Computed values

Crystal	Space group	Method	Remark	Enthalpy of formation [eV/atom]
ScInAl$_{2}$O$_{6}$	P$\bar{3}$m1	SevenNet-l3i5+D3(BJ) (machine-learned potential)	-	-2.8
SiP2O7	P63/m	LDA	doubtful: it includes the strain energy of another functional's geometry	-2.7